Relaxed structures from a DFT study of a C vacancy near the interface of SiO2 on 4H-SiC(11-20)

They can include metastable forms and reference structures, such as a clean host or a free molecule. Learned potentials proposed many of the starting structures, and made any amorphous part.

A periodic cell (C79H4O57Si106, charge -1, net moment 1 μB), relaxed in r2SCAN:
246
Lattice="10.6618 0 0 0 10.0772 0 0.455 0.5969 26.1351" pbc="T T T"
C 8.166 2.109 0.508
Si 1.273 7.807 0.516
C 2.857 2.094 0.618
C 6.545 9.52 0.59
Si 2.878 0.213 0.721
Si 8.275 0.189 0.659
Si 4.62 5.208 0.727
C 4.593 7.095 0.663
C 10.107 7.22 0.743
Si 6.387 7.631 0.658
Si 1.059 2.642 0.768
Si 6.387 2.727 0.771
C 0.975 4.538 0.757
C 6.384 4.601 0.818
Si 9.972 5.369 0.804
O 1.281 9.689 1.084
Si 9.072 2.737 2.139
Si 5.548 0.166 2.163
Si 3.748 2.704 2.21
C 3.723 4.588 2.241
C 1.98 7.137 2.25
C 7.327 7.124 2.216
Si 9.122 7.774 2.224
C 3.775 9.645 2.219
C 9.137 9.664 2.211
Si 0.224 0.202 2.336
C 0.183 2.064 2.265
C 5.516 2.057 2.256
C 9.079 4.624 2.277
Si 1.949 5.247 2.254
Si 7.301 5.239 2.312
Si 3.742 7.734 2.254
C 2.847 2.08 3.749
C 8.187 2.099 3.713
C 6.44 9.632 3.724
Si 2.879 0.179 3.778
Si 8.216 0.205 3.751
Si 1.072 2.719 3.798
Si 6.406 2.7 3.782
C 1.073 4.603 3.798
C 6.398 4.59 3.813
Si 4.625 5.227 3.784
Si 9.96 5.237 3.811
C 4.657 7.122 3.774
C 9.968 7.135 3.786
Si 1.097 7.741 3.777
Si 6.433 7.747 3.761
C 1.099 9.634 3.822
Si 0.187 0.195 5.333
Si 5.526 0.186 5.292
C 0.179 2.088 5.324
C 5.514 2.079 5.311
Si 3.737 2.706 5.3
Si 9.066 2.714 5.291
C 3.735 4.595 5.318
C 9.066 4.6 5.332
Si 1.963 5.233 5.332
Si 7.29 5.23 5.338
C 1.969 7.122 5.328
C 7.3 7.123 5.309
Si 3.745 7.748 5.306
Si 9.072 7.756 5.319
C 3.756 9.633 5.309
C 9.074 9.645 5.305
Si 2.854 0.185 6.844
Si 8.177 0.181 6.842
C 2.838 2.082 6.834
C 8.168 2.082 6.832
C 4.63 7.12 6.846
Si 6.41 7.748 6.843
C 6.402 9.635 6.838
Si 1.062 2.71 6.863
Si 6.393 2.705 6.853
C 1.07 4.596 6.867
C 6.397 4.594 6.867
Si 4.622 5.227 6.857
Si 9.955 5.231 6.863
C 9.961 7.124 6.856
Si 1.076 7.747 6.86
C 1.071 9.637 6.868
C 0.163 2.085 8.403
C 5.496 2.081 8.391
Si 3.72 2.704 8.375
Si 9.051 2.708 8.382
C 3.728 4.592 8.393
C 9.06 4.596 8.394
Si 1.955 5.228 8.402
Si 7.285 5.229 8.399
C 1.957 7.121 8.398
C 7.288 7.121 8.386
Si 3.731 7.745 8.377
Si 9.062 7.752 8.384
C 3.727 9.631 8.385
C 9.056 9.637 8.387
Si 0.166 10.267 8.4
Si 5.499 10.265 8.373
C 2.818 2.072 9.903
C 8.15 2.082 9.923
Si 1.044 2.707 9.949
Si 6.375 2.704 9.937
C 1.061 4.594 9.944
C 6.394 4.591 9.938
Si 4.617 5.221 9.928
Si 9.947 5.227 9.926
C 4.625 7.113 9.904
C 9.955 7.121 9.927
Si 1.067 7.749 9.93
Si 6.399 7.745 9.916
C 1.046 9.639 9.942
C 6.379 9.635 9.924
Si 2.824 10.252 9.92
Si 8.158 10.263 9.918
Si 3.694 2.695 11.433
C 7.305 7.119 11.449
Si 3.728 7.731 11.423
C 5.47 2.082 11.483
C 10.798 2.097 11.515
Si 9.029 2.707 11.462
C 3.721 4.577 11.463
C 9.06 4.595 11.462
Si 1.954 5.227 11.479
Si 7.283 5.224 11.468
C 1.953 7.119 11.466
Si 9.074 7.752 11.461
C 3.704 9.619 11.463
C 9.032 9.637 11.461
Si 5.468 10.266 11.459
Si 10.806 10.275 11.473
C 2.755 2.05 12.914
C 4.669 7.05 12.9
C 8.105 2.061 13
Si 6.35 2.702 13.041
C 6.397 4.585 13.027
Si 4.616 5.173 13.005
Si 9.966 5.246 12.977
C 9.969 7.128 13.014
Si 1.088 7.759 13.012
Si 6.405 7.754 12.955
C 1.017 9.636 13.018
C 6.328 9.643 12.996
Si 2.785 10.248 12.99
Si 8.105 10.238 12.991
Si 1.038 2.74 13.066
C 1.099 4.637 13.055
Si 3.584 2.607 14.436
Si 8.989 2.745 14.449
Si 3.862 7.694 14.386
C 9.048 4.625 14.49
Si 7.293 5.311 14.51
C 2.083 7.22 14.534
C 7.271 7.171 14.514
Si 9.032 7.716 14.536
C 3.734 9.536 14.484
C 9.004 9.572 14.478
Si 10.714 10.232 14.517
C 5.371 2.052 14.569
C 10.735 2.051 14.599
C 3.736 4.511 14.591
Si 2.004 5.339 14.6
Si 5.463 10.234 14.579
H 8.511 9.953 15.381
H 2.884 2.094 15.631
O 4.747 7.265 15.727
O 0.973 5.068 15.834
O 3.075 9.487 15.816
O 6.2 9.472 15.844
O 5.475 2.705 15.891
O 6.43 5.019 15.875
Si 10.027 5.325 15.923
O 9.708 6.936 15.869
O 0.575 9.485 15.876
O 0.348 2.436 16.017
O 8.46 2.353 15.975
Si 4.982 4.295 15.996
Si 6.277 7.824 15.964
Si 1.795 8.421 15.959
Si 9.691 2.815 16.958
O 9.616 4.437 17.233
O 1.649 7.616 17.344
O 4.303 4.606 17.424
O 6.845 7.47 17.443
O 9.67 2.082 18.367
Si 1.624 7.747 18.946
Si 7.004 8.097 18.932
Si 4.464 4.25 18.983
O 8.455 8.824 19.014
O 5.711 9.051 19.169
O 3.932 2.769 19.273
O 6.032 4.298 19.344
O 3.184 7.986 19.315
O 0.492 8.843 19.342
O 3.569 10.393 19.654
O 1.277 6.39 19.77
Si 9.254 2.079 19.925
O 3.638 5.263 19.913
Si 4.28 8.996 19.92
Si 9.706 9.145 20.01
O 7.703 2.45 20.126
O 6.939 7.027 20.129
Si 3.218 1.731 20.257
O 1.631 2.001 20.254
O 9.589 0.608 20.454
Si 6.795 3.677 20.628
O 10.074 3.144 20.817
Si 2.34 5.679 20.78
Si 0.916 2.951 21.348
O 7.586 4.877 21.347
O 1.636 4.389 21.433
O 9.587 8.317 21.381
O 4.48 8.645 21.488
Si 6.909 6.324 21.583
O 5.724 3.202 21.712
O 3.647 1.767 21.815
O 2.815 6.644 21.994
O 5.401 6.298 22.192
Si 4.198 7.366 22.455
Si 4.943 2.187 22.666
O 7.778 7.067 22.7
O 1.014 2.25 22.812
Si 8.799 8.297 22.789
O 5.864 0.918 22.984
O 7.995 9.649 23.102
Si 7.178 0.706 23.9
O 8.072 2.061 23.913
O 4.547 2.892 24.048
O 4.114 7.863 23.989
O 9.831 7.995 23.967
O 10.094 3.752 24.083
Si 0.897 3.084 24.191
O 2.253 3.992 24.353
O 7.647 4.582 24.43
Si 8.677 3.311 24.756
Si 3.671 3.662 25.147
O 1.215 9.072 25.11
Si 10.314 8.762 25.294
O 6.542 10.472 25.373
O 4.347 5.092 25.547
Si 7.817 5.8 25.519
O 7.479 7.415 25.463
Si 3.815 8.362 25.522
O 3.829 10.053 25.55
O 9.463 10.154 25.503
O 0.841 2.37 25.647
H 6.068 2.892 25.739
O 9.422 5.643 25.709
H 1.935 5.533 26.007

A periodic cell (C79H4O57Si106, charge -2), relaxed in r2SCAN:
246
Lattice="10.6618 0 0 0 10.0772 0 0.455 0.5969 26.1351" pbc="T T T"
Si 6.623 7.653 0.439
C 8.141 2.128 0.544
C 2.818 2.083 0.619
C 4.572 7.132 0.622
C 6.489 9.586 0.619
Si 2.839 0.201 0.707
Si 8.227 0.237 0.718
C 0.902 4.531 0.741
Si 4.59 5.24 0.707
Si 1.019 2.631 0.767
Si 6.34 2.703 0.807
C 6.324 4.553 0.843
Si 9.885 5.359 0.801
C 10.028 7.229 0.804
Si 1.073 7.776 0.841
O 1.179 9.567 0.994
Si 5.493 0.166 2.144
Si 3.713 2.704 2.215
Si 9.036 2.737 2.165
C 3.674 4.593 2.224
C 7.284 7.097 2.203
Si 3.737 7.735 2.223
C 3.71 9.639 2.204
C 0.149 2.043 2.261
C 5.466 2.049 2.287
C 9.034 4.614 2.285
Si 1.897 5.213 2.255
Si 7.251 5.226 2.306
C 1.953 7.107 2.294
Si 9.046 7.763 2.305
C 9.064 9.651 2.26
Si 0.14 0.186 2.365
C 8.148 2.095 3.729
Si 6.383 7.736 3.731
C 6.384 9.625 3.72
Si 2.834 0.165 3.777
Si 8.164 0.204 3.778
C 2.812 2.072 3.753
Si 1.035 2.705 3.804
Si 6.365 2.699 3.796
C 1.029 4.589 3.802
C 6.354 4.585 3.817
Si 4.58 5.225 3.776
Si 9.917 5.226 3.822
C 4.606 7.117 3.761
C 9.934 7.125 3.83
Si 1.062 7.738 3.826
C 1.062 9.622 3.819
Si 0.142 0.191 5.329
Si 5.484 0.177 5.298
C 0.144 2.08 5.329
C 5.48 2.071 5.322
Si 3.704 2.699 5.305
Si 9.031 2.707 5.299
C 3.699 4.589 5.316
C 9.026 4.592 5.341
Si 1.927 5.222 5.338
Si 7.248 5.227 5.338
C 7.25 7.117 5.3
Si 3.706 7.746 5.298
C 3.714 9.629 5.311
C 9.03 9.637 5.322
C 1.933 7.111 5.35
Si 9.022 7.751 5.35
Si 2.822 0.184 6.846
C 2.806 2.077 6.839
C 8.137 2.073 6.843
C 4.59 7.118 6.845
Si 6.373 7.746 6.84
C 6.364 9.629 6.843
Si 8.14 0.168 6.857
Si 1.032 2.703 6.867
Si 6.359 2.699 6.861
C 1.037 4.589 6.872
C 6.362 4.589 6.871
Si 4.588 5.223 6.856
Si 9.921 5.226 6.87
C 9.924 7.116 6.872
Si 1.036 7.742 6.875
C 1.035 9.632 6.871
C 5.467 2.076 8.4
C 10.798 2.08 8.408
Si 3.692 2.699 8.379
Si 9.022 2.703 8.389
C 3.699 4.588 8.396
C 9.03 4.591 8.399
Si 1.925 5.225 8.406
Si 7.255 5.225 8.399
C 1.923 7.116 8.404
C 7.253 7.118 8.387
Si 3.696 7.744 8.384
Si 9.026 7.75 8.391
C 3.694 9.627 8.388
C 9.024 9.633 8.4
Si 5.465 10.261 8.373
Si 10.796 10.262 8.41
C 2.793 2.066 9.91
C 8.125 2.079 9.931
Si 6.351 2.7 9.938
C 1.034 4.589 9.949
C 6.37 4.587 9.94
Si 4.592 5.22 9.929
Si 9.921 5.223 9.928
C 4.597 7.109 9.906
C 9.926 7.118 9.934
Si 1.042 7.748 9.935
Si 6.368 7.744 9.917
C 1.019 9.635 9.95
C 6.351 9.633 9.93
Si 2.797 10.24 9.926
Si 8.135 10.262 9.927
Si 1.018 2.702 9.952
Si 3.673 2.692 11.437
C 7.28 7.116 11.446
Si 3.703 7.733 11.421
C 5.448 2.08 11.486
C 10.777 2.094 11.522
Si 9.008 2.704 11.464
C 3.699 4.575 11.466
C 9.037 4.592 11.467
Si 1.934 5.225 11.479
Si 7.26 5.224 11.466
C 1.928 7.115 11.472
Si 9.048 7.752 11.466
C 3.68 9.617 11.473
C 9.01 9.635 11.469
Si 5.444 10.264 11.468
Si 10.783 10.273 11.473
C 2.736 2.049 12.922
C 4.65 7.051 12.906
Si 6.39 7.756 12.95
C 8.083 2.058 13.003
Si 6.328 2.7 13.041
C 6.378 4.583 13.028
Si 4.598 5.174 13.003
Si 9.949 5.246 12.976
C 9.953 7.127 13.016
Si 1.071 7.759 13.014
C 1 9.635 13.026
C 6.312 9.641 13.003
Si 2.771 10.248 13.001
Si 8.086 10.232 12.997
Si 1.02 2.739 13.068
C 1.082 4.636 13.06
Si 3.568 2.609 14.438
Si 8.969 2.743 14.445
Si 3.857 7.695 14.398
C 9.034 4.623 14.49
Si 7.281 5.313 14.502
C 2.073 7.22 14.541
C 7.261 7.171 14.507
Si 9.019 7.718 14.53
C 3.719 9.536 14.497
C 8.99 9.574 14.488
Si 10.7 10.229 14.521
C 10.715 2.05 14.6
C 5.352 2.051 14.568
C 3.721 4.513 14.596
Si 1.989 5.339 14.601
Si 5.445 10.238 14.576
H 8.502 9.952 15.393
H 2.871 2.101 15.638
O 4.757 7.273 15.742
O 0.96 5.068 15.838
O 3.067 9.477 15.84
O 6.193 9.483 15.847
O 5.465 2.708 15.893
O 6.426 5.024 15.874
Si 10.013 5.327 15.918
O 9.696 6.937 15.867
O 0.565 9.486 15.885
O 0.329 2.437 16.019
O 8.439 2.358 15.975
Si 4.978 4.298 15.987
Si 6.292 7.838 15.959
Si 1.783 8.418 15.961
Si 9.669 2.822 16.95
O 9.6 4.441 17.234
O 1.643 7.608 17.348
O 4.322 4.62 17.425
O 6.946 7.51 17.418
O 9.642 2.081 18.356
Si 1.727 7.777 18.942
Si 7.131 8.105 18.917
Si 4.521 4.256 18.974
O 8.599 8.791 19.088
O 5.852 9.087 19.139
O 3.308 8.02 19.211
O 3.925 2.806 19.285
O 6.096 4.234 19.308
O 0.631 8.895 19.378
O 3.68 10.421 19.624
O 1.401 6.441 19.809
Si 4.4 9.019 19.846
Si 9.291 2.095 19.927
O 3.762 5.307 19.919
O 7.032 6.998 20.077
Si 9.851 9.177 20.069
O 7.735 2.398 20.192
Si 3.261 1.728 20.256
O 1.668 1.965 20.267
O 9.683 0.645 20.467
Si 6.828 3.651 20.629
O 10.136 3.198 20.752
Si 2.46 5.693 20.792
Si 0.962 2.97 21.321
O 7.671 4.837 21.298
O 1.737 4.385 21.391
O 4.594 8.64 21.401
Si 7.076 6.316 21.542
O 9.836 8.428 21.493
O 5.727 3.251 21.717
O 3.686 1.756 21.815
O 2.974 6.63 22.012
O 5.585 6.337 22.184
Si 4.365 7.384 22.402
O 8.064 6.998 22.585
Si 4.973 2.205 22.67
O 0.991 2.292 22.796
Si 8.952 8.307 22.842
O 5.927 0.954 22.949
O 7.972 9.565 23.102
Si 7.208 0.669 23.895
O 8.182 1.965 23.921
O 4.317 7.974 23.892
O 4.537 2.878 24.053
O 10.089 3.781 24.146
O 9.874 8.114 24.14
Si 0.888 3.099 24.194
O 2.248 3.994 24.341
O 7.604 4.425 24.427
Si 8.69 3.235 24.796
Si 3.656 3.657 25.151
O 6.998 7.112 25.16
O 6.522 10.468 25.348
Si 3.952 8.411 25.402
O 4.324 5.088 25.533
Si 7.656 5.681 25.466
O 3.782 10.067 25.517
O 0.844 2.346 25.63
O 2.367 7.991 25.636
Si 9.346 8.57 25.644
O 9.547 10.238 25.621
O 9.277 5.753 25.713
H 6.038 2.827 25.779
H 1.875 5.533 26.003
